DFT results

crystal & symmetry & system & functional & result \\
\hline
Zn2HgMg2Se5 & R3m & - & HSE06 & length of lattice vector a 4.163 Å; lattice parameter c 51.27 Å; density 5.016 g cm⁻³; mean NN distance 2.529 Å; shortest interatomic contact 2.467 Å \\
Cd2Pb3S5 & C2/m & Ga_Pb defect (site 1 of 2), 1 of 9 replaced & PBEsol & length of lattice vector a 6.977 Å; lattice constant b 4.005 Å; lattice parameter c 16.39 Å; mean dopant-site bond length (CN = 6) 2.582 Å; change in cell volume per atom -2.165 % \\
Mg2Sn2S3Te & P4mm & - & r²SCAN & length of lattice vector a 3.802 Å; lattice parameter c 14.21 Å; density 4.121 g cm⁻³; mean NN distance 2.676 Å; mean Sn–neighbor distance (4 nearest neighbors) 2.891 Å \\
Ni2MgO4 & C2/m & Zn_Ni defect (site 1 of 3), 1 of 8 replaced & r²SCAN & length of lattice vector a 10.03 Å; lattice constant b 5.818 Å; lattice parameter c 5.859 Å; mean dopant-site bond length (CN = 6) 2.081 Å; change in cell volume per atom 0.678 % \\
CoWGe & P31m & - & r²SCAN & length of lattice vector a 6.022 Å; lattice parameter c 3.824 Å \\
TlLu3C & Pm-3m & Cl_C defect, 1 of 8 replaced & r²SCAN & length of lattice vector a 4.776 Å; mean dopant-site bond length (CN = 6) 2.542 Å; change in cell volume per atom 1.662 % \\
Sn2Rh3Y & P6mm & - & r²SCAN & length of lattice vector a 5.679 Å; lattice parameter c 4.220 Å \\
ZnN6 & C2 & As_Zn defect, 1 of 4 replaced & PBEsol & length of lattice vector a 11.05 Å; lattice constant b 5.802 Å; lattice parameter c 7.940 Å; mean dopant-site bond length (CN = 4) 2.258 Å; change in cell volume per atom 5.408 % \\
Pt2Bi2O7 pyrochlore & - & Cd_Bi defect, 1 of 8 replaced & r²SCAN & length of lattice vector a 10.38 Å; mean dopant-site bond length (CN = 8) 2.445 Å; change in cell volume per atom -1.367 % \\
AlCoIrTa & P4mm & - & r²SCAN & length of lattice vector a 2.851 Å; lattice parameter c 6.711 Å \\
SrBaNCl & R3m & - & HSE06 & length of lattice vector a 3.978 Å; lattice parameter c 22.13 Å; density 4.508 g cm⁻³; mean NN distance 2.788 Å; shortest interatomic contact 2.672 Å \\
Al3In4P2As5 & P1 & - & r²SCAN & length of lattice vector a 4.134 Å; lattice constant b 7.169 Å; lattice parameter c 12.44 Å \\
Au12Ge & Im-3 & - & r²SCAN & length of lattice vector a 7.748 Å \\
Ga3Pt3Y & R-3 & Sr_Y defect, 1 of 4 replaced & PBEsol & length of lattice vector a 6.807 Å; lattice parameter c 18.29 Å; mean dopant-site bond length (CN = 12) 3.055 Å; change in cell volume per atom 1.732 % \\
EuHCl & P4/nmm & La_Eu defect, 1 of 8 replaced & PBEsol & length of lattice vector a 3.897 Å; lattice parameter c 6.840 Å; mean dopant-site bond length (CN = 4) 2.409 Å; change in cell volume per atom -0.054 % \\
SnGa3Cu4Sr2 & P-4m2 & - & r²SCAN & length of lattice vector a 4.363 Å; lattice parameter c 10.27 Å \\